{"compound": "rhombohedral ZrMnZn3Cu", "space_group": "#160", "method": "r²SCAN", "bulk modulus B [GPa]": 113}
{"compound": "cubic Co7Pt", "space_group": "#225", "method": "MEAM (force field)", "bulk modulus B [GPa]": 214}
{"compound": "orthorhombic SrCuZn3", "space_group": "#63", "method": "GGA-PBEsol", "bulk modulus B [GPa]": 60}
{"compound": "HfZr3NbN5", "space_group": "Imm2", "method": "SevenNet-l3i5 (machine-learned potential)", "bulk modulus B [GPa]": 264}